r²SCAN+U and HSE06 run on CuCrV4O12 (C2) finished: maximum longitudinal piezoelectric stress coefficient = 0.20 C m⁻², maximum longitudinal piezoelectric strain constant = 3.5 pC/N, maximum shear piezoelectric coefficient d = 6.7 pC/N, absolute hydrostatic piezoelectric constant d_h = 0.3 pC/N, maximum longitudinal piezoelectric voltage coefficient = 39.1 mV m/N, max. coupling kt² = 0.4 %
r²SCAN run on tolovkite (IrSbS) finished: maximum longitudinal piezoelectric stress coefficient = 0.05 C m⁻², maximum longitudinal piezoelectric strain constant = 0.3 pC/N, maximum shear piezoelectric coefficient d = 0.5 pC/N, absolute hydrostatic piezoelectric constant d_h = 0.0 pC/N, maximum longitudinal piezoelectric voltage coefficient = 1.8 mV m/N, max. coupling kt² = 0.0 %
r²SCAN+rVV10 and r²SCAN run on Mg₃BiSb (#156) finished: maximum longitudinal piezoelectric stress coefficient = 0.14 C m⁻², maximum longitudinal piezoelectric strain constant = 5.3 pC/N, maximum shear piezoelectric coefficient d = 10.2 pC/N, absolute hydrostatic piezoelectric constant d_h = 0.9 pC/N, maximum longitudinal piezoelectric voltage coefficient = 22.5 mV m/N, max. coupling kt² = 0.1 %
r²SCAN run on ordered Ga₀.₇₅Al₀.₂₅N (#8) finished: maximum longitudinal piezoelectric stress coefficient = 0.88 C m⁻², maximum longitudinal piezoelectric strain constant = 2.9 pC/N, maximum shear piezoelectric coefficient d = 4.1 pC/N, absolute hydrostatic piezoelectric constant d_h = 0.0 pC/N, maximum longitudinal piezoelectric voltage coefficient = 31.0 mV m/N, max. coupling kt² = 2.1 %
r²SCAN run on Nb₂Ir₂GaSb (#122) finished: maximum longitudinal piezoelectric stress coefficient = 0.61 C m⁻², maximum longitudinal piezoelectric strain constant = 3.4 pC/N, maximum shear piezoelectric coefficient d = 6.1 pC/N, absolute hydrostatic piezoelectric constant d_h = 0.0 pC/N, maximum longitudinal piezoelectric voltage coefficient = 13.1 mV m/N, max. coupling kt² = 0.5 %
r²SCAN run on ScHfTaO₆ (#102) finished: maximum longitudinal piezoelectric stress coefficient = 0.13 C m⁻², maximum longitudinal piezoelectric strain constant = 0.5 pC/N, maximum shear piezoelectric coefficient d = 1.0 pC/N, absolute hydrostatic piezoelectric constant d_h = 0.4 pC/N, maximum longitudinal piezoelectric voltage coefficient = 1.7 mV m/N, max. coupling kt² = 0.0 %
r²SCAN run on CdSeO4 (Pmn21) finished: maximum longitudinal piezoelectric stress coefficient = 0.86 C m⁻², maximum longitudinal piezoelectric strain constant = 18.0 pC/N, maximum shear piezoelectric coefficient d = 34.8 pC/N, absolute hydrostatic piezoelectric constant d_h = 13.1 pC/N, maximum longitudinal piezoelectric voltage coefficient = 178 mV m/N, max. coupling kt² = 11.7 %
r²SCAN run on ordered ZnTe₀.₂Se₀.₈ (#119) finished: maximum longitudinal piezoelectric stress coefficient = 0.04 C m⁻², maximum longitudinal piezoelectric strain constant = 0.4 pC/N, maximum shear piezoelectric coefficient d = 0.9 pC/N, absolute hydrostatic piezoelectric constant d_h = 0.0 pC/N, maximum longitudinal piezoelectric voltage coefficient = 5.2 mV m/N, max. coupling kt² = 0.0 %
r²SCAN run on SrZnO2 (Pna21) finished: maximum longitudinal piezoelectric stress coefficient = 1.38 C m⁻², maximum longitudinal piezoelectric strain constant = 49.5 pC/N, maximum shear piezoelectric coefficient d = 75.7 pC/N, absolute hydrostatic piezoelectric constant d_h = 1.2 pC/N, maximum longitudinal piezoelectric voltage coefficient = 245 mV m/N, max. coupling kt² = 16.0 %
r²SCAN+U and HSE06 run on MnTi₃V₂(PO₄)₆ (#146) finished: maximum longitudinal piezoelectric stress coefficient = 0.68 C m⁻², maximum longitudinal piezoelectric strain constant = 4.4 pC/N, maximum shear piezoelectric coefficient d = 4.0 pC/N, absolute hydrostatic piezoelectric constant d_h = 3.3 pC/N, maximum longitudinal piezoelectric voltage coefficient = 43.2 mV m/N, max. coupling kt² = 2.6 %
r²SCAN+rVV10 and r²SCAN run on MgInAlSe₄ (#82) finished: maximum longitudinal piezoelectric stress coefficient = 0.26 C m⁻², maximum longitudinal piezoelectric strain constant = 5.1 pC/N, maximum shear piezoelectric coefficient d = 10.7 pC/N, absolute hydrostatic piezoelectric constant d_h = 0.0 pC/N, maximum longitudinal piezoelectric voltage coefficient = 67.8 mV m/N, max. coupling kt² = 1.3 %
r²SCAN run on Ag2HgGeS4 (Pc) finished: maximum longitudinal piezoelectric stress coefficient = 0.49 C m⁻², maximum longitudinal piezoelectric strain constant = 12.3 pC/N, maximum shear piezoelectric coefficient d = 20.8 pC/N, absolute hydrostatic piezoelectric constant d_h = 2.3 pC/N, maximum longitudinal piezoelectric voltage coefficient = 97.9 mV m/N, max. coupling kt² = 2.2 %